{"compound": "FeVMg6O8", "space_group": "P4/mmm", "system": "neutral missing magnesium atom (site 1 of 3), 32-atom cell", "method": "TASK", "density of states within about 0.4 eV of the Fermi level [states/eV per atom]": 0.238, "spin polarisation near the Fermi level [%]": 24.40, "net spin moment of the cell [μB]": 13.57, "largest spin moment on one atom [μB]": 3.933}
{"compound": "Al3RhRu2", "space_group": "P4/mmm", "system": "gold substitutional on rhodium, 1 in 4", "method": "PBEsol", "density of states within about 0.4 eV of the Fermi level [states/eV per atom]": 0.519}
{"compound": "La2FeIr4Ge3", "space_group": "P-4m2", "system": "neutral Ir-on-La antisite, 30-atom cell", "method": "PBEsol", "remark": "not the ground state", "density of states within about 0.4 eV of the Fermi level [states/eV per atom]": 0.646, "spin polarisation near the Fermi level [%]": -14.29, "net spin moment of the cell [μB]": 8.074, "largest spin moment on one atom [μB]": 2.670}
{"compound": "Al2Zn2Ca", "space_group": "I4/mmm", "system": "neutral missing calcium atom, 25-atom cell", "method": "PBEsol", "density of states within about 0.4 eV of the Fermi level [states/eV per atom]": 0.388}
{"compound": "MoHfAs", "space_group": "P31m", "system": "neutral interstitial oxygen atom, 27-atom cell", "method": "r²SCAN", "density of states within about 0.4 eV of the Fermi level [states/eV per atom]": 0.373}
{"compound": "Y3Au2Zn3", "space_group": "Cmcm", "method": "r²SCAN+SOC", "density of states within about 0.4 eV of the Fermi level [states/eV per atom]": 0.690}
{"compound": "Rh9La3B2Ge", "space_group": "P-3m1", "system": "neutral missing boron atom, 30-atom cell", "method": "PBEsol", "density of states within about 0.4 eV of the Fermi level [states/eV per atom]": 0.712}
{"compound": "Sn9Y2Mg", "space_group": "P4/mmm", "method": "HISS", "density of states within about 0.4 eV of the Fermi level [states/eV per atom]": 0.383}
{"compound": "CuAu3Pd2", "space_group": "C2/m", "system": "neutral gold-on-palladium antisite (site 3 of 3), 36-atom cell", "method": "PBEsol", "density of states within about 0.4 eV of the Fermi level [states/eV per atom]": 0.424}
{"compound": "Ir5Ge7", "space_group": "I4mm", "system": "neutral iridium-on-germanium antisite (site 3 of 3), 36-atom cell", "method": "r²SCAN", "density of states within about 0.4 eV of the Fermi level [states/eV per atom]": 0.361}
{"compound": "Pd4Mo4VTi3", "space_group": "I4mm", "method": "LDA", "density of states within about 0.4 eV of the Fermi level [states/eV per atom]": 0.694}
{"compound": "Al2ZnNi2", "space_group": "P-3m1", "system": "neutral missing aluminum atom, 30-atom cell", "method": "SCAN", "density of states within about 0.4 eV of the Fermi level [states/eV per atom]": 0.452}
{"compound": "Bi4U3Y", "space_group": "Pm-3m", "method": "PBEsol+SOC", "density of states within about 0.4 eV of the Fermi level [states/eV per atom]": 2.190, "largest spin moment on one atom [μB]": 2.049, "largest orbital moment on one atom, in size [μB]": 3.562, "energy of mixing from UBi and YBi in the Fm-3m structure [meV/atom]": 2.353}
{"compound": "Pt2Si3", "space_group": "P63/mmc", "system": "arsenic substitutional on silicon (6-fold site), 1 in 24", "method": "TASK", "density of states within about 0.4 eV of the Fermi level [states/eV per atom]": 0.233}
{"compound": "ZrHfSbAs", "space_group": "P-3m1", "system": "silicon substitutional on arsenic (next to 6 Zr), 1 in 8", "method": "r²SCAN+SOC", "density of states within about 0.4 eV of the Fermi level [states/eV per atom]": 0.325}
{"compound": "Sn4GaAu5", "space_group": "P1", "system": "indium substitutional on tin (site 2 of 4), 1 in 12", "method": "v2-sregTM", "density of states within about 0.4 eV of the Fermi level [states/eV per atom]": 0.391}
{"compound": "PdMoTi", "space_group": "P4/nmm", "method": "r²SCAN-L", "density of states within about 0.4 eV of the Fermi level [states/eV per atom]": 0.685}
{"compound": "NbSi4C5", "space_group": "I-4m2", "system": "B substituting for C (site 2 of 3), 1 in 25", "method": "r²SCAN", "density of states within about 0.4 eV of the Fermi level [states/eV per atom]": 0.264}
{"compound": "Zn7Al", "space_group": "C2/m", "method": "MS-PBEl", "density of states within about 0.4 eV of the Fermi level [states/eV per atom]": 0.319}
{"compound": "Al2RuNb", "space_group": "P4/mmm", "system": "cadmium substitutional on aluminum, 25% Cd", "method": "r²SCAN", "density of states within about 0.4 eV of the Fermi level [states/eV per atom]": 0.633}
{"compound": "Cu3Pt2", "space_group": "P42/m", "system": "neutral missing copper atom (next to 6 Cu and 6 Pt), 40-atom cell", "method": "HSE06", "density of states within about 0.4 eV of the Fermi level [states/eV per atom]": 0.369}
{"compound": "Au4Pt5", "space_group": "I4/mmm", "method": "MVS", "density of states within about 0.4 eV of the Fermi level [states/eV per atom]": 0.722}
{"compound": "Pt2IrBa6", "space_group": "R-3", "system": "lanthanum substitutional on barium, 1 in 24", "method": "PBEsol", "density of states within about 0.4 eV of the Fermi level [states/eV per atom]": 0.665}
{"compound": "Pt3NaO4", "space_group": "Pm-3n", "system": "nitrogen substitutional on oxygen, 1 in 16", "method": "vdW-DF-cx", "density of states within about 0.4 eV of the Fermi level [states/eV per atom]": 0.299}